Simulation summary

When Sn₄PbGeS₂Te₄ (Cm) is calculated with DFT-LDA (remark: doubtful: it includes the strain energy of another functional's geometry), the alloy formation enthalpy from the P3m1 parent compounds Sn₂GeSTe₂ and Sn₂PbSTe₂ is 4.339 meV per atom.